DFT results

We ran r2SCAN on Co substituting for Fe in BaFe2Al9 in P6/mmm (1 in 4) (remark: doubtful: it includes the strain energy of another functional's geometry) and found that its substitution energy is -1.01 eV. When $\mathrm{Ge_{Al}}$ in Al$_{4}$MgO$_{8}$Zn in I-4m2 (1 out of 8) is calculated with PBE (remark: doubtful: it includes the strain energy of another functional's geometry), the substitution energy is 5.77 eV. We ran r2SCAN on Pb substituting for Ga (site 2 of 2) in In3Ga2AlP6 in Cm (1 in 6) (remark: doubtful) and found that its substitution energy is 1.76 eV. When $\mathrm{Br_{Te}}$ (site 2 of 3) in Bi$_{2}$Sb$_{2}$Se$_{3}$Te$_{3}$ in R3m (1 out of 12) is calculated with BLYP+D3 (remark: doubtful: it includes the strain energy of another functional's geometry), the substitution energy is -0.43 eV. When $\mathrm{Br_{Cl}}$ in Bi$_{2}$ClLuO$_{4}$ in P4/mmm (1 out of 4) is calculated with SevenNet-0 (machine-learned potential), the substitution energy is 0.33 eV. When $\mathrm{S_{P}}$ in zinc-blende aluminum phosphide in F-43m (1 out of 27) is calculated with PBE (remark: doubtful), the substitution energy is 0.17 eV. We ran revPBE on Si substituting for As in B3BiAsSb in P3m1 (1 in 4) (remark: doubtful: it includes the strain energy of another functional's geometry) and found that its substitution energy is 0.07 eV. We ran r2SCAN on $\mathrm{Mg_{Li}}$ in CLi in Immm (-1% biaxial strain in the (001) plane, 1/32 doping) and found that its substitution energy is 1.23 eV. When Bi substituting for Te in MoSeTe in P63mc (1 in 8) is calculated with rev-vdW-DF2, the substitution energy is 1.32 eV. We ran PW91 on $\mathrm{Sn_{P}}$ (site 2 of 5) in Al$_{4}$As$_{3}$Ga$_{4}$P$_{5}$ in Cm (1 out of 10) (remark: doubtful: it includes the strain energy of another functional's geometry) and found that its substitution energy is 2.31 eV. We ran PET-MAD-S 1.6+D3(BJ) (machine-learned potential) on $\mathrm{Zn_{Al}}$ (next to 4 As) in Al$_{5}$As$_{2}$P$_{3}$ in I-4m2 (1 out of 25) and found that its substitution energy is 0.98 eV. When Bi substituting for Si (site 1 of 3) in SnSiGe2 in Pm (1 in 6) is calculated with PBE+SOC (remark: doubtful: it includes the strain energy of another functional's geometry), the substitution energy is 0.68 eV. We ran PBEsol on $\mathrm{Zn_{Mg}}$ in MgSiN$_{2}$ (magnesium silicon nitride) in R-3m (1 out of 7) and found that its substitution energy is 2.24 eV. When $\mathrm{As_{Se}}$ (site 4 of 6) in MoSe$_{3}$TeW in P3m1 (1 out of 18) is calculated with PET-MAD-S 1.6 (machine-learned potential) (remark: doubtful: it includes the strain energy of another functional's geometry), the substitution energy is 1.06 eV. When $\mathrm{As_{N}}$ in In$_{3}$N$_{4}$Sc in P-43m (1 out of 16) is calculated with SevenNet-0 (machine-learned potential), the substitution energy is 1.46 eV. We ran r²SCAN+rVV10 on $\mathrm{Sn_{Sb}}$ (site 1 of 2) in GeS$_{4}$Sb$_{2}$ in R3m (1 out of 8) (remark: doubtful: it includes the strain energy of another functional's geometry) and found that its substitution energy is -0.49 eV. We ran PBE on Ag substituting for Si (site 2 of 2) in GeSi3O8 in C2 (1 in 6) and found that its substitution energy is 11.10 eV. When $\mathrm{Ba_{Sr}}$ in HfO$_{4}$Sr$_{2}$ in Pbam (1 out of 8) is calculated with LDA (remark: doubtful: it includes the strain energy of another functional's geometry), the substitution energy is 0.73 eV. We ran SevenNet-0 (machine-learned potential) on $\mathrm{La_{Th}}$ in B$_{4}$ThTi in Cmmm (1 out of 4) and found that its substitution energy is 0.75 eV. When $\mathrm{Sc_{Mo}}$ in 2H-molybdenum disulfide (1 out of 8) is calculated with MACE-MPA-0+D3(BJ) (machine-learned potential), the substitution energy is -0.24 eV. When P substituting for O (next to 1 Ga and 3 In) in InGaZnO4 in R3m (1 in 16) is calculated with PBE, the substitution energy is 6.06 eV. When Ca substituting for Sc in wolframite-type ScTaO4 in P2/c (1 in 4) is calculated with AM05 (remark: doubtful: it includes the strain energy of another functional's geometry), the substitution energy is 3.85 eV. We ran PBE on $\mathrm{Sb_{S}}$ (site 1 of 4) in CdS$_{2}$TeZn$_{2}$ in P3m1 (1 out of 12) (remark: doubtful: it includes the strain energy of another functional's geometry) and found that its substitution energy is 1.93 eV. We ran PBE on $\mathrm{Fe_{Ni}}$ in fcc nickel (1 out of 27) and found that its substitution energy is -0.42 eV. When $\mathrm{Zn_{In}}$ (site 1 of 2) in As$_{2}$GaIn in P3m1 (1 out of 8) is calculated with r²SCAN+D3(BJ), the substitution energy is 0.38 eV. We ran r²SCAN+D3(BJ)-ATM on Nb substituting for Hf in FeB-type HfSi in Pnma (1 in 16) (remark: doubtful: it includes the strain energy of another functional's geometry) and found that its substitution energy is 0.52 eV. We ran optB88-vdW on Pb substituting for Hg in CsCl-type LiHg in Pm-3m (1 in 16) and found that its substitution energy is 0.27 eV. We ran LDA on Cl substituting for O (next to 2 Ge and 1 Si) in GeSiO4 in Cmmm (1 in 16) (remark: doubtful: it includes the strain energy of another functional's geometry) and found that its substitution energy is 7.24 eV. We ran PET-OMAD-S (machine-learned potential) on $\mathrm{P_{C}}$ in CGeSi$_{2}$ in P3m1 (1 out of 9) and found that its substitution energy is -1.26 eV. When $\mathrm{Al_{Ga}}$ in Br$_{3}$GaIn$_{3}$ in Pm-3m (1 out of 4) is calculated with PBE, the substitution energy is 0.36 eV. We ran LDA on Hg substituting for Li in LiAlPI in R3m (1 in 7) and found that its substitution energy is 0.44 eV. We ran optB88-vdW on $\mathrm{Si_{Al}}$ (site 1 of 2) in AlAs$_{3}$Ga$_{2}$ in P1 (1 out of 4) (remark: doubtful: it includes the strain energy of another functional's geometry) and found that its substitution energy is 1.83 eV.